| Crystal | Space group | Functional | Volume [Å³ per atom] |
|---|---|---|---|
| RaI2Br2 | P1 | GGA-PBEsol | 38.5 |